compound, space group, method, states at the Fermi level [per eV per atom]
Ca2InBi2, "P63/mmc, no. 194", r2SCAN+rVV10, 0.44